DFT results

Crystal  Symmetry  Method  Result
LiNiGa$_2$  Fm$\bar{3}$m, No. 225  DFT (r2SCAN)  resistivity at 300 K of a square wire 8 nm wide in r2SCAN 17.1 μΩ cm
ScGaTi2NbSbO12  Cm  DFT (r2SCAN)  volume 11 Å³/atom
LiAgIn$_2$Te$_4$  Pc, No. 7  DFT (r2SCAN)  net magnetic moment 0.0 μB/atom
schafarzikite-type zinc antimonite  -  hybrid DFT (HSE06)  calculated least direct gap 3.75 eV; calculated band gap with spin-orbit coupling 3.69 eV; density 5.60 g/cm³; energy above competing phases 6 meV/atom